Computed values

With r2SCAN on HSE06 geometries, we obtain for the Sr-vacancy pair (SrHf–VO) in ordered Hf₀.₅Zr₀.₅O₂ (#7) (polar orthorhombic phase, Hf and Zr in alternate (001) planes, charge -1, spin 1/2, on the O site with 2 Hf and 1 Zr at a mean 2.11 Å, about C1 symmetry, nucleus: O with 2 Hf at 2.04 to 2.26 Å and 2 Zr at 2.15 to 2.27 Å, 5.48 Å from the atom with the most spin) an e²qQ/h for ¹⁷O of -1.00 MHz and an atomic spin population (Voronoi partitioning) of 0.010 electrons.

Calculations on Rh on Hf's site in monoclinic HfO2 (P21/c) (charge +1, spin 1, about C1 symmetry, nucleus: O with 1 Rh at 2.09 Å and 3 Hf at 2.17 to 2.30 Å, 2.09 Å from the atom with the most spin) with r2SCAN on HSE06 geometries yield an e²qQ/h for ¹⁷O of -4.20 MHz and an atomic spin population (Voronoi partitioning) of 0.021 electrons.

With PBEsol on HSE06 geometries, we obtain for the Ca-Cl pair (CaZr–ClO) in monoclinic zirconium(IV) oxide (#14) (charge 0, spin 1/2, on the O site with 3 Zr at a mean 2.09 Å, about C1 symmetry, nucleus: O with 3 Zr at 2.06 to 2.18 Å, 2.44 Å from the atom with the most spin) (remark: this charge is never the stable one; the sign means little, as η is near 1) an e²qQ/h for ¹⁷O of -1.77 MHz.

Calculations on Ga on Al's site next to a vacancy of O in θ-Al2O3 (C2/m) (charge -1, spin 1/2, on the Al site with 4 O at a mean 1.77 Å and the O site with 3 Al at a mean 1.79 Å, about C1 symmetry, nucleus: O with 3 Al at 1.88 to 1.94 Å and 1 Ga at 1.99 Å, 4.54 Å from the atom with the most spin) with r2SCAN on HSE06 geometries yield an e²qQ/h for ¹⁷O of -0.59 MHz and an atomic spin population (Voronoi partitioning) of 0.046 electrons.

Calculations on the Sb-vacancy pair (SbGe–VGe) in rutile germanium(IV) oxide (charge -2, spin 1/2, about C1 symmetry, nucleus: O with 3 Ge at 1.88 to 1.93 Å, 2.47 Å from the atom with the most spin) with r2SCAN on HSE06 geometries yield an e²qQ/h for ¹⁷O of 6.51 MHz and an atomic spin population (Voronoi partitioning) of 0.090 electrons.

With DD-PBE0 on HSE06 geometries, we obtain for the Fe-Ge pair (FeGa–GeGa) in monoclinic gallium sesquioxide (charge 0, spin 2, on the Ga site with 4 O at a mean 1.84 Å and the Ga site with 6 O at a mean 2.00 Å, about C1 symmetry, nucleus: O with 3 Ga at 1.84 to 2.02 Å and 1 Fe at 2.19 Å, 2.19 Å from the atom with the most spin) (remark: the sign means little, as η is near 1) an e²qQ/h for ¹⁷O of 3.37 MHz.

With r2SCAN on HSE06 geometries, we obtain for Al on Mg's site next to B on Mg's site in MgO (Fm-3m) (charge +1, spin 1/2, about Cs symmetry, nucleus: O with 6 Mg at 2.09 to 2.12 Å, 2.99 Å from the atom with the most spin) an e²qQ/h for ¹⁷O of 0.46 MHz and an atomic spin population (Voronoi partitioning) of 0.002 electrons.